DFT results

Rb2MgCdF6 (Fm-3m), +2% biaxial strain in the (001) plane, other dimensions held by HSE06 (remark: doubtful: two programs disagree under PBEsol) → hole mass (harmonic mean over directions) 8.744 m_e
hexagonal CrMoRu6 (P-6m2, #187), uniaxially strained by +1% along [11-20] by TM → calculated band gap 0.00 eV
cubic ZnO2 (Fm-3m, #225) by PET-OMAD-S (machine-learned potential) → volume 9.7 Å³/atom
rhombohedral Ni3AgCu2Sb2 (R3m, #160) by MACE-MPA-0 (machine-learned potential) → elastic constant C11 169.6 GPa, elastic constant C12 102.5 GPa, elastic constant C13 81.43 GPa, elastic constant C33 119.4 GPa, elastic constant C44 1.00 GPa
tetragonal TaAu6Sb (P4/mmm, #123), in the unit cell of TaPd6Sb by WC → calculated band gap 0.00 eV
orthorhombic AgSbTe2 (Cmmm, #65), in the unit cell of AuSbTe2 by HSE06 (remark: doubtful) → mean Fermi velocity 9.517 10⁵ m/s
tetragonal CoNiAl (I4mm, #107) by PBEsol+DMFT → largest lasting moment of a d shell in the paramagnet 0.529 μB, largest instantaneous moment of a d shell 1.453 μB, mass enhancement of the quasiparticles 1.845
Pb3SnS4 (Pm-3m) by LDA → bulk modulus 66 GPa
Ba2PbTiO6 (Fm-3m) by WC → volume 14.0 Å³/atom
Pb5SSe4 (Immm) by N12-SX → calculated band gap 0.91 eV
cubic KNaMnH6 (F-43m, #216) by PBEsol (remark: doubtful) → hole mass (harmonic mean over directions) 1.430 m_e
hexagonal La12NiAuIn4 (P-62m, #189) by r2SCAN+rVV10 → calculated band gap 0.00 eV
Gd2Rh3Al (R-3m), at 7.5 GPa by rVV10+U → net magnetic moment 2.38 μB/atom
monoclinic Na2Al2As3 (P21/c, #14), biaxially strained by -1.2% in the (010) plane by PBEsol (remark: without LO-TO splitting) → highest zone-center phonon frequency 379 cm-1
NbMoC2 (P-6) by PBEsol → volume 10.7 Å³/atom
tetragonal Pt2NiAl3 (P-4m2, #115) by PBEsol+DMFT → largest lasting moment of a d shell in the paramagnet 0.158 μB, largest instantaneous moment of a d shell 1.040 μB, mass enhancement of the quasiparticles 1.313